orthorhombic Hg2ZnTe3 [Imm2, #44], +1.5% (010) biaxial strain by LDA (remark: without LO-TO splitting) -> highest zone-center phonon frequency 178 cm-1
trigonal PdNi [P-3m1, #164] by EAM (force field) (remark: without LO-TO splitting) -> highest zone-center phonon frequency 267 cm-1